Crystal & Space group & Functional & Remark & Highest zone-center phonon [cm⁻¹] \\
\hline
potassium gold arsenide K$_{2}$AuAs & Cmcm, no. 63 & PET-OMAD-S+D3(BJ) (machine-learned potential) & without LO-TO splitting & 225 \\